First-principles data

Within r²SCAN, ZrVAl (Imma, no. 74) is found to have a Curie temperature (Tc) of 752 K, a T_MF of 1180 K, a Weiss constant θ of -28 K and a total magnon bandwidth W_mag of 485 meV.
Within r2SCAN with HSE06's shift, amorphous As0.14Te0.27Se0.59 is found to have a calculated Tauc bandgap E_g of 1.199 eV.
Ti5Mn2Ga (I4/mmm, no. 139) was studied in r²SCAN, where its Curie temperature (Tc) equals 445 K, its Weiss constant θ equals 123 K, its total magnon bandwidth W_mag equals 414 meV, its D_sw equals 559 meV Å² and its exchange stiffness constant equals 6.8 pJ/m.
The 193Ir Mössbauer spectrum of Ag2IrO5 (C2/c) was studied in r²SCAN, where its quadrupolar splitting for Ir equals 2.52 mm/s, its main component V_zz of the EFG tensor at Ir equals 15.7 ×10²¹ V/m² and its EFG asymmetry parameter η at the Ir site equals 0.49.
Within r2SCAN+SOC, Zr3Co2 (Immm) is found to have an orbital moment of Co for a-axis magnetisation of 0.013 μ_B and an orbital moment μ_L of Co for spins parallel to the c axis of 0.008 μ_B.
Within r2SCAN+rVV10, amorphous In0.09Se0.91 is found to have a formation energy per atom (E_form) of -0.049 eV per atom.
SrGa3(BO3)4 (R32, no. 155) was studied in r²SCAN, where its Sr RMS displacement per axis at 0 K equals 0.040 Å, its Ga RMS displacement per axis at 0 K equals 0.038 Å, its B RMS displacement per axis at 0 K equals 0.052 Å and its O RMS displacement per axis at 0 K equals 0.056 Å.
Within HSE06+SOC, electrons in CsCl-type CsBr (Pm-3m) is found to have a (PF/τ)_max (300 K) of 6.1 ×10¹⁰ W/(m K² s), a (PF/τ)_max (600 K) of 23 ×10¹⁰ W/(m K² s) and a (PF/τ)_max (900 K) of 48 ×10¹⁰ W/(m K² s).
Within r²SCAN, GdIr2B2 (Fddd, no. 70) is found to have an Ir quadrupolar coupling magnitude of 462 MHz and a max. NQR freq. (Ir) of 232 MHz.
FeRh6Pt (P-6m2, no. 187) was studied in r2SCAN+SOC, where its orbital moment of Fe for a-axis magnetisation equals 0.062 μ_B, its orbital moment of Pt for a-axis magnetisation equals 0.004 μ_B, its μ_orb of Fe (spins ∥ [120]) equals 0.060 μ_B and its μ_orb of Pt (spins ∥ [120]) equals -0.002 μ_B.
Within r2SCAN+SOC, CaMnSe2 (R-3m, no. 166) is found to have an orbital magnetic moment of manganese with spins along [0.50 1 0.15] of 0.012 μ_B and an orbital magnetic moment of manganese with spins along [0.50 1 −0.22] of 0.012 μ_B.
Within r2SCAN+rVV10 shifted to the HSE06 gap, C4H12I5N (C2/c, no. 15) is found to have a direct absorption coefficient at 589 nm of 24 per μm.